| Compound | Case | Functional | Remark | Result |
|---|---|---|---|---|
| O vacancy with added F near the interface of La-doped HfO2/SiO2 on Si(001) | 0.2 Å into the amorphous HfO2 from interface 2, the first interface of SiO2 with HfO2 | HSE06 | one site in one model; includes a wider rearrangement of the stack; a lower structure may be missing; not checked against measurements | binding energy (positive if bound) relative to interstitial F 4.0 Å into the amorphous HfO2 (Fermi level at the VBM of Si) 0.38 eV; binding energy (positive if bound) relative to interstitial F 4.0 Å into the amorphous HfO2 (Fermi level at mid-gap of Si) 0.38 eV; binding energy (positive if bound) relative to interstitial F 4.0 Å into the amorphous HfO2 (Fermi level at the CBM of Si) 0.38 eV |
| defect complex of an oxygen vacancy and an added fluorine atom near the a-HfO2/a-InGa3Zn2O8 heterointerface | within non-crystalline HfO2, 5.8 Å from interface no. 1 | r2SCAN | one site in one model; a lower structure may be missing; not checked against measurements | F dissociation energy to interstitial F 4.0 Å into a-HfO2, E_F at the VBM of a-InGa3Zn2O8 0.26 eV; E_B, positive when bound, relative to interstitial F 4.0 Å deep in amorphous HfO2, E_F at the centre of the amorphous InGa3Zn2O8 gap 1.33 eV; F binding energy relative to interstitial F 4.0 Å into a-HfO2, positive if bound, E_F at the CBM of a-InGa3Zn2O8 1.33 eV |